First-principles data

We ran PET-MAD-S 1.6 (machine-learned potential) on MoNb₃Ru₂ (Cmmm) ((001)-plane biaxial strain: +1.5%) and found that its V/N is 16.5 A^3/atom. When CdClSb (P2₁/m) is calculated with r2SCAN+D3(BJ) (remark: doubtful: it relaxed to a cell whose proportions differ from the given one's by over 8%), the bulk modulus is 31 GPa. We ran HSEsol on FeO₆Sr₂Y (Fm3̄m) (remark: not the ground state) and found that its theoretical band-gap energy is 2.17 eV. We ran r2SCAN meta-GGA on AsNi₂ (P4/nmm) and found that its mean density of states in a window of roughly ±0.2 eV centred on EF is 0.846 states/eV per atom, its intraband plasma frequency ωp (isotropic average) is 4.990 eV, its bare in-plane plasma frequency ωp,ab is 5.178 eV, its ħω_p,c is 4.590 eV, its orientationally averaged ρλ figure of merit is 8.033 10⁻¹⁶ Ω m² and its resistivity–mean free path product in the basal plane is 7.611 10⁻¹⁶ Ω m². When ordered In₀.₈Ga₀.₂Sb (Imm2) ((001)-plane biaxial strain: -2.4%) is calculated with TPSSh, the theoretical lowest direct band-gap energy E_dir is 0.201 eV. In the lab, unstrained In0.8Ga0.2Sb (alloy, F-43m) shows a band gap of 0.23 eV (polycrystal, 300 K, electrical and optical). When AlAu₂Ti (Fm3̄m) is calculated with r2SCAN meta-GGA (remark: doubtful: the average over energy may be far from the value at the Fermi level itself, and can even change the other way), the mean density of states in a window of roughly ±0.2 eV centred on EF is 0.481 states/eV per atom. We ran HSE06 hybrid DFT on Hg3Zn2Se5 (R3m) and found that its theoretical band-gap energy is 0.38 eV. When BiCu₂LiS₄ (I4̄2m) is calculated with r2SCAN+SOC, the V/N is 20.9 A^3/atom. When Hf₂S₄Se₄SnZr (C2/m) is calculated with r2SCAN+rVV10, the crystallographic density Dx is 5.758 g/cm³, the mean distance to the closest neighbouring atom is 2.593 Å, the a-axis length is 12.13 Å, the cell parameter along the b axis is 7.481 Å, the c lattice constant is 8.790 Å and the lattice parameter β (conventional cell) is 133.0 degrees. We ran SevenNet-0 (machine-learned potential) on AlPtTa (F4̄3m) ([110] axis strained uniaxially by -1.2%) and found that its V/N is 18.6 A^3/atom. We ran MN15 on Bi₂CaHfO₆ (R3) ((0001)-plane biaxial strain: -2.4%) and found that its theoretical band-gap energy is 5.89 eV. When Ni₄W (I4/m) ([110] axis strained uniaxially by -2.4%) is calculated with r2SCAN meta-GGA, the min. optical phonon freq. at Γ (imag. as negative) is 180.2 cm⁻¹.